Simulation summary

| crystal | symmetry | case | functional | remark | result |
|---|---|---|---|---|---|
| orthorhombic ordered W0.5Mo0.5C | #25 | +1.6% uniaxial strain along [010], other dimensions held | SevenNet-0 (machine-learned potential) | - | E(ε) − E(0) 3.999 meV per atom; uniaxial tensile stress (negative in compression) 7.438 GPa |
| orthorhombic TiMo | #65 | +3% uniaxial strain along [001] | DFT-LDA | doubtful | E(ε) − E(0) 6.401 meV per atom |
| rhombohedral ordered Sc0.5Ga0.5N | #166 | -3% uniaxial strain along [11-20] | GGA-PBEsol | - | E(ε) − E(0) 9.842 meV per atom; uniaxial tensile stress (negative in compression) -10.58 GPa |
| BaSr3F8 | R-3m | +0.5% biaxial strain in the (0001) plane | PET-MAD-S 1.6+D3(BJ) (machine-learned potential) | - | E(ε) − E(0) 0.316 meV per atom; average in-plane normal stress (+ tensile, − compressive) 0.596 GPa |
| orthorhombic Pb3ZrTi2O9 | #25 | +2% biaxial strain in the (001) plane, other dimensions held | GGA-PBEsol | - | E(ε) − E(0) 9.998 meV per atom; average in-plane normal stress (+ tensile, − compressive) 5.698 GPa |
| In3GaN4 | Pm | +1.6% uniaxial strain along [010], other dimensions held | GGA-PBEsol | - | E(ε) − E(0) 2.391 meV per atom; uniaxial tensile stress (negative in compression) 3.511 GPa |
| tetragonal aluminum thiophosphate | #112 | +1% biaxial strain in the (001) plane | PET-MAD-S 1.6+D3(BJ) (machine-learned potential) | - | E(ε) − E(0) 0.955 meV per atom; average in-plane normal stress (+ tensile, − compressive) 0.619 GPa |
| tetragonal ordered Cd0.5Hg0.5BrI | #115 | +3% biaxial strain in the (001) plane, other dimensions held | PBE+D3(BJ) | - | E(ε) − E(0) 6.406 meV per atom; average in-plane normal stress (+ tensile, − compressive) 0.944 GPa |
| tetragonal In2GaAs3 | #119 | -1.2% biaxial strain in the (001) plane | PBE+D4 | - | E(ε) − E(0) 1.970 meV per atom; average in-plane normal stress (+ tensile, − compressive) -1.006 GPa |
| monoclinic SbVBr8 | #3 | -4.5% biaxial strain in the (010) plane, other dimensions held | DFT-LDA | - | E(ε) − E(0) 19.45 meV per atom; average in-plane normal stress (+ tensile, − compressive) -2.900 GPa |
| ordered Mo0.5W0.5S2 | - | two-dimensional crystal, +4.5% uniaxial strain in its plane, at right angles to a shortest lattice vector, other dimensions held | PET-OMAD-S+D3(BJ) (machine-learned potential) | - | E(ε) − E(0) 22.72 meV per atom; uniaxial stress (tension positive) 5.640 N/m |
| rhombohedral BiAlO3 | #160 | +1.2% biaxial strain in the (0001) plane | DFT-LDA | - | E(ε) − E(0) 4.049 meV per atom; average in-plane normal stress (+ tensile, − compressive) 4.939 GPa |
| TaMnB4 | R3m | -1% biaxial strain in the (0001) plane | MACE-MPA-0 (machine-learned potential) | - | E(ε) − E(0) 3.176 meV per atom; average in-plane normal stress (+ tensile, − compressive) -5.892 GPa |
| SnCuO2 | - | two-dimensional crystal, -1.6% uniaxial strain along a shortest lattice vector | GGA-PBEsol | - | E(ε) − E(0) 2.028 meV per atom; uniaxial stress (tension positive) -1.049 N/m |
| monoclinic Hf2TiS3Se3 | #8 | +1.5% biaxial strain in the (001) plane | rev-vdW-DF2 | - | E(ε) − E(0) 4.392 meV per atom; average in-plane normal stress (+ tensile, − compressive) 2.155 GPa |
| orthorhombic molybdenum tetraboride | #71 | -1% biaxial strain in the (001) plane | PET-MAD-S 1.6 (machine-learned potential) | - | E(ε) − E(0) 3.397 meV per atom; average in-plane normal stress (+ tensile, − compressive) -6.606 GPa |